Calculated properties

Formula; Symmetry; Case; Functional; Remark; Result
Nb; Im-3m, #229; B interstitial, most stable position, B coordination: 6 Nb; r2SCAN; -; "Bader charge on B -1.54 e; QTAIM atomic basin volume of B 11.3 Å³"
CoSi2; Fm-3m, #225; B hopping between interstitial positions, resting state B_Co plus kicked-out Co, rate-limiting saddle of three-dimensional migration, CN = 2 Co + 3 Si, off-lattice host Si; r2SCAN; -; "Bader charge on B -1.06 e; QTAIM atomic basin volume of B 11.0 Å³"
zinc-blende BN; -; pair made of Mg substituting for B and C substituting for N, charge 0, atom: B with 1 C at 1.55 Å and 3 N at 1.56 to 1.60 Å, 1.5 Å from the defect; r2SCAN; -; "ground-state Bader charge of B 2.11 e; B Bader charge variation ΔQ with respect to the perfect lattice -0.08 e"
fluorinated monoclinic HfO2(001), with 7.6 bridging F per nm²; -; "B atom (bonded to 4 H and B; 2.5 Å above the adsorbate-free surface's top heavy atom) of intact adsorbed B2H6, coverage 0.95 per nm²"; r2SCAN on r2SCAN+rVV10 geometries; "one of several forms of this termination; the surface is metastable, as it has a lower form; at best metastable, as a reacted form is lower"; "ground-state Bader charge of B 1.81 e; B Bader charge (core-hole state, incl. hole charge) -0.10 e; Bader electron gain ΔN of the adsorbate in response to core ionization (overestimates the transferred charge) 0.15"